First-principles data

monoclinic AgNCO [P2<sub>1</sub>/m, No. 11] / rev-vdW-DF2 / ΔE<sub>f</sub> -0.29 eV/atom [measured: formation enthalpy -88.3 kJ/mol, or -0.229 eV/atom (298.15 K)]
orthorhombic FeRu<sub>3</sub>Al<sub>8</sub> [Immm, No. 71] / DFT-PBEsol (remark: doubtful: it relaxed to a cell whose proportions differ from the given one's by over 8%) / B<sub>0</sub> 173 GPa
orthorhombic NbMo [Cmmm, No. 65] / LAK / atomic volume 17.6 A^3/atom
monoclinic Sr<sub>2</sub>NiI<sub>6</sub> [C2/m, No. 12] / DFT (LDA) / largest on-site spin moment 1.128 μ_B
orthorhombic TaNb<sub>2</sub>Au<sub>6</sub>Ga<sub>3</sub> [Cmmm, No. 65] / SOGGA / calculated band gap 0.00 eV
monoclinic Ca<sub>2</sub>ZnCd<sub>3</sub>Ga<sub>2</sub>Al<sub>2</sub> [C2, No. 5], +0.75% shear deformation between [001] and [010] / DFT (r2SCAN) / lowest zone-center optical phonon frequency (negative if imaginary) 53.40 cm-1
Ti6AgGe [P-6m2] / DFT (r2SCAN) (remark: doubtful) / bulk resistivity at room temperature 102.5 μΩ cm
orthorhombic TiTaMo<sub>6</sub> [Amm2, No. 38] / DFT (r2SCAN) / bulk resistivity at room temperature 6.4 μΩ cm
K2HfF4Br2 [C2/m] / DFT (r2SCAN) / ΔE<sub>f</sub> -3.11 eV/atom
monoclinic Ba<sub>2</sub>Ag<sub>2</sub>S<sub>2</sub>Se [C2/m, No. 12], ε<sub>biax</sub> = -1.5% in the (001) plane / DFT (r2SCAN) / atomic volume 28.1 A^3/atom
cubic triiron aluminide [Fm-3m, No. 225], ε<sub>biax</sub> = -1% in the (001) plane / SevenNet-0 (machine-learned potential) (remark: without LO-TO splitting) / maximum zone-center phonon frequency (no LO-TO splitting) 341 cm-1
Rh2PdAl [I4/mmm] / PET-MAD-S 1.6 (machine-learned potential) / B<sub>0</sub> 202 GPa
rhombohedral Te<sub>2</sub>Se [R3m, No. 160] / HSE06+D3(BJ) / atomic volume 28.3 A^3/atom
rhombohedral TlHF<sub>2</sub> [R-3m, No. 166], ε_[0001] = -1%, uniaxial / hybrid DFT (HSE06) / calculated band gap 4.81 eV
orthorhombic In<sub>5</sub>GaP<sub>5</sub>Sb [Pmm2, No. 25] / hybrid DFT (HSE06) / calculated E<sub>g</sub>^dir 0.749 eV
Ba2AuN [R3m] / DFT (LDA) / ΔE<sub>f</sub> -0.79 eV/atom